Computed values

C14 MgIr$_{2}$ / HSE06 / calculated VBM–CBM gap 0.00 eV
nickeline (NiAs) (P63/mmc), neutral As-on-Ni antisite, 32-atom cell, Ni-rich / PET-OMat-S (machine-learned potential) / energy of formation 2.59 eV
Se8 Sn2 Ta1 V1 (P2/m) / v2-sregTM / DOS near E$_{F}$ (about ±0.4 eV) 0.432 states/eV per atom / near-E$_{F}$ spin polarization 37.64 % / maximum atom-resolved spin moment 1.302 Bohr magnetons
Ag1 Ca5 (C2/m) / r2SCAN+rVV10 / DOS near E$_{F}$ (about ±0.2 eV) 0.966 states/eV per atom
Ba1 O4 Sn3 (P-62c), Sr-for-Ba substitution ($\mathrm{Sr_{Ba}}$), 16.7% Sr-doped / HSE06 / calculated widest band gap in the vicinity of the Fermi level 2.583 eV / calculated energy of the lowest unoccupied state relative to the highest occupied state 2.583 eV
As4 Ca3 P2 Sr3 (P-62m), neutral missing Sr atom ($\mathrm{v_{Sr}}$), vs. pure elements, 36 atoms/cell / PBEsol / energy of formation 4.15 eV
Al2O3 (Pbcn), Au substituting for Al, 1 in 16 / PBEsol / calculated widest band gap in the vicinity of the Fermi level 2.467 eV / calculated energy of the lowest unoccupied state relative to the highest occupied state 0.522 eV [measured: undoped Al2O3 (phase not stated): band gap = 9.0 eV (bulk)]
ordered Ga$_{2.5}$Al$_{0.5}$N$_{2}$P (P3), neutral missing N atom ($\mathrm{v_{N}}$) (next to 1 Al and 3 Ga), 36 atoms per supercell / rMS-RPBEl / calculated widest band gap in the vicinity of the Fermi level 0.708 eV / calculated energy of the lowest unoccupied state relative to the highest occupied state 0.000 eV
Ag8 In1 (I4/mmm), (100) surface, 17.3 Å thick layer / HSE06 (remark: doubtful) / DOS near E$_{F}$ (about ±0.2 eV) 0.226 states/eV per atom
Pd2 Te3 (P-3m1) / HSE06 / calculated VBM–CBM gap 0.00 eV
SrMg2Y (P4/mmm), (110) surface, 13.9 Å film / TASK / workfunction 2.95 eV
Ag1 Au1 S4 Sn1 Sr1 (C2) / r2SCAN0 / calculated VBM–CBM gap 2.35 eV
In2Ga2N3As (R3m), (11-20) surface, 5.3 Å film / r2SCAN / electron affinity 4.60 eV
AgCuZnSnTe4 (I-4) / HSE06 / calculated energy of the lowest unoccupied state relative to the highest occupied state 0.520 eV
4H-silver, substitutional Mg dopant ($\mathrm{Mg_{Ag}}$) (site 1 of 2), 1 out of 48 / HSE06 / DOS near E$_{F}$ (about ±0.4 eV) 0.232 states/eV per atom
Zr2In (P63/mmc), neutral In vacancy, 36-atom cell / N12 / DOS near E$_{F}$ (about ±0.4 eV) 1.165 states/eV per atom
Rh3 Sn1 Sr2 (R-3m), Ca-for-Sr substitution ($\mathrm{Ca_{Sr}}$), 1 out of 8 / r2SCAN / DOS near E$_{F}$ (about ±0.4 eV) 0.581 states/eV per atom
Nb1 Pt2, (110)-oriented film, approximately 10 Å thick / HSE06 / DOS near E$_{F}$ (about ±0.2 eV) 0.420 states/eV per atom
Mg1 Pb1 S1 Se1 (P-6m2) / SevenNet-0 (machine-learned potential) / stiffness matrix element C11 70.82 GPa / stiffness matrix element C12 50.08 GPa / stiffness matrix element C13 39.13 GPa / stiffness matrix element C33 124.3 GPa / stiffness matrix element C44 -11.68 GPa
Se4 Ti3 (C2/m), (110) surface, 10.0 Å thick layer / PBEsol / DOS near E$_{F}$ (about ±0.2 eV) 0.811 states/eV per atom
Hf2Co2In (P4/mbm) / PET-OMat-S (machine-learned potential) / mean atomic volume 16.7 Å^3/atom
HfWSi (Pnma), Al substituting for Si, 1 in 8 / r2SCAN / DOS near E$_{F}$ (about ±0.4 eV) 0.335 states/eV per atom
Ge2 Rh5 Si1 (Pbam) / r2SCAN / E$_{form}$ -0.59 eV atom⁻¹
ordered K$_{3}$OCl$_{0.5}$Br$_{0.5}$ (Cmmm), neutral He interstitial ($\mathrm{He_{i}}$), 30 atoms per supercell / r2SCAN / calculated widest band gap in the vicinity of the Fermi level 1.564 eV / calculated energy of the lowest unoccupied state relative to the highest occupied state 1.564 eV